transition-state theory on rev-vdW-DF2//r2SCAN+rVV10 run on amorphous SiO2 with 4.1 OH per nm², reaction [C4H12NSi]* + CoCp(CO)2 → [C4H12NSi]Co(C5H5)(CO)* + CO (CoCp(CO)2 = dicarbonyl(cyclopentadienyl)cobalt) at a full inhibitor layer of bis(dimethylamino)dimethylsilane (bound by SiMe2(NMe2)2 + H* → SiC4H12N* + C2H7N; 2.1 per nm²), less one molecule per cell,, 1.45 nm² cell, gas at 10 Pa (remark: not checked against measurements; one patch of a glass that a learned potential made; the reference layer relaxed to a lower form; the slab has a lower form; with estimated vibrations) finished: kB T² d ln k/dT for the reaction from the adsorbed state at 250 °C = 1.86 eV, lg(k/s⁻¹) for the reaction starting from the adsorbed state, 250 °C = -5.1, log kb (base 10, backward reaction, s⁻¹) at 250 °C = 11.2, log10 of the reaction probability per surface collision at 250 °C = -17.7
transition-state theory on r2SCAN+rVV10 run on bare TiN(100), reaction MoCl5 → MoCl4* + Cl* at a full inhibitor layer of phenol (bound by phenol → C6H5O* + ½ H2; 5.6 per nm²), 1.78 nm² cell, gas at 10 Pa (remark: not checked against measurements; from a constrained structure, not a true saddle; its electronic state is in doubt; the adsorbed precursor is ionized, so this holds only at about one per cell; the top may be a constrained point on the way into the layer; with estimated vibrations) finished: kB T² d ln k/dT for the reaction from the adsorbed state at 400 °C = 4.77 eV, base-10 logarithm of the Arrhenius A factor for reaction from the adsorbed precursor state in s⁻¹ at 400 °C = 10.8, lg(k/s⁻¹) for the reaction starting from the adsorbed state, 400 °C = -24.9